When copper on the silver site in Ag2SnSeTe2 (Cm) (1-in-12 replacement) is calculated with HISS (remark: doubtful: the step to a band edge, which was taken from another method's bands, may not hold here), the calculated widest DOS gap near the Fermi level EF is 0.734 eV and the calculated energy gap between occupied and unoccupied states is 0.734 eV.

When TaNb2Mo3(110) surface (P4/mmm) (slab thickness = 6.8 Å) is calculated with DFT-r2SCAN, the workfunction is 4.7 eV.

When a neutral Cu vacancy (next to 4 Co, 6 Cu and 2 Ni) in Co3NiCu4 (Amm2) (32-atom cell, from the pure elements) is calculated with PET-OMat-S (machine-learned potential), the formation enthalpy is 1.3 eV.

When aluminum on the indium site in BaAg3In4 (P4/mmm) (6.25% Al-doped) is calculated with DFT-r2SCAN, the density of states N(E) averaged over approximately EF ± 0.4 eV is 0.427 states/eV per atom.

We ran r2SCAN+D3(BJ) on AgS2TaO7 (Cmcm) and found that its average volume per atom is 14 Å^3/atom.

We ran r2SCAN+SOC on Sc2ZrZn (P4/mmm) and found that its density of states N(E) averaged over approximately EF ± 0.4 eV is 0.968 states/eV per atom.

When the (100) surface of InGa2P3 (C2) (11.8 Å film) is calculated with HISS+SOC, the calculated band gap Eg is 2.2 eV.

We ran DFT-PBEsol on SrLaTeSe (R3m) and found that its compression modulus is 53 GPa.

When As substituting for Si in Co2AlSi2 (P-3m1) (1 in 18) is calculated with BEEF-vdW, the substitution energy is 1.1 eV.

When Be2SnSiP4(100) surface (I-4) (slab thickness = 5.2 Å) is calculated with r2SCAN+rVV10, the calculated lowest direct band-gap energy E_dir is 0.661 eV.

We ran r2SCAN+rVV10 on lead on the indium site (site 5 of 7) in In7P6Sb (Cm) (1-in-21 replacement) (remark: doubtful) and found that its M_tot per cell is 0.250 μB and its largest atomic spin magnetic moment is 0.049 μB.

We ran DFT-r2SCAN on platinum on the palladium site in PdNi3GeSi3 (R3) (1-in-4 replacement) and found that its density of states N(E) averaged over approximately EF ± 0.4 eV is 0.370 states/eV per atom.

When a (11-20) film of Ba5Sr2 (about 10 Å thick ({110} on the underlying cubic axes), with K for the outermost Ba) is calculated with DFT-PBEsol, the mean distance to the closest neighbouring atom is 4.073 Å, the out-of-plane distance between the outermost atoms is 7.536 Å and the substituent–host nearest-neighbor distance in the film is 4.204 Å.

We ran DFT-PBEsol on RhAsS(010) surface (Pmn2_1) (slab thickness = 9.4 Å) and found that its surface energy per unit area is 1.9 J/m².

We ran OFR2 on the (11-20) face of magnesium zirconium trioxide (MgZrO3) (R-3) (slab thickness = 5.3 Å) and found that its electron affinity χ is 2.5 eV.

We ran HISS on YRhGa(010) surface (Pnma) (slab thickness = 6.4 Å) and found that its density of states N(E) averaged over approximately EF ± 0.2 eV is 0.318 states/eV per atom.